First-principles data

Compound & Symmetry & Case & Theory & Remark & ΔEf [eV] \\
\hline
Mg7Au2In & I4/mmm & V_{In}^0, 50-atom supercell, elemental reference states & r²SCAN & - & 1.66 \\
LaYGa2Al2 & P-3m1 & neutral La interstitial, 24-atom cell, from the pure elements & HSE06 & doubtful: it includes the strain energy of another functional's geometry & 2.08 \\
Zr4MoIn3 & P4/mmm & V_{Zr}^0 (12-fold site), 32-atom supercell, elemental reference states & HSE06 & doubtful: it includes the strain energy of another functional's geometry & 1.01 \\
Zr2Ta3Si4 & P21/c & V_{Ta}^0 (14-fold site), 36-atom supercell, elemental reference states & HSE06 & doubtful: it includes the strain energy of another functional's geometry & 3.58 \\